DFT results

[PBEsol] CdHgZn6Te8 (space group Cm), +3% uniaxial strain along [010]: conduction-band effective mass = 0.06 m0
[r²SCAN] Cs2US4 (space group I4/mmm): conduction-band effective mass = 0.99 m0
[rSCAN] GaAl5P4As2 (space group Cm) (remark: doubtful): conduction-band effective mass = 0.42 m0
[r²SCAN+D3(BJ)] H6SeSBr2 (space group R3m), -1% biaxial strain in the (0001) plane (remark: doubtful: it relaxed to a cell whose proportions differ from the given one's by over 8%): conduction-band effective mass = 0.56 m0
[r²SCAN] tetragonal AgLuOSe (space group P4/nmm): conduction-band effective mass = 0.20 m0
[rSCAN] trigonal Mo₂W₂Se₃Te₅ (space group P3m1), -1.5% biaxial strain in the (0001) plane: conduction-band effective mass = 0.52 m0
[SCAN] cubic SnK₂F₆ (space group Fm-3m): conduction-band effective mass = 0.70 m0
[rVV10] triclinic C₁₀H₁₄O₄Pt (space group P-1), +1% biaxial strain in the (001) plane: conduction-band effective mass = 3.14 m0
[rVV10] monoclinic C₅FeO₅ (space group C2/c): conduction-band effective mass = 4.64 m0
[r²SCAN] trigonal Sr₆SbP₅ (space group P31m): conduction-band effective mass = 0.30 m0
[r²SCAN] RbNa2TcO4 (space group I-4): conduction-band effective mass = 2.94 m0
[HISS] monoclinic SnIn₂ZnN₄ (space group Pm): conduction-band effective mass = 0.14 m0
[SCAN+rVV10] Cs3RbSe2 (space group P-4m2): conduction-band effective mass = 0.33 m0
[r²SCAN+D3(BJ)] C12H8AgN5O3 (space group C2): conduction-band effective mass = 2.52 m0
[rev-vdW-DF2] eriochalcite (H₄CuO₂Cl₂) (remark: doubtful): conduction-band effective mass = 2.87 m0
[r²SCAN+rVV10] monoclinic Mn₂MgCl₆ (space group C2/m) (remark: not the ground state; doubtful): conduction-band effective mass = 1.57 m0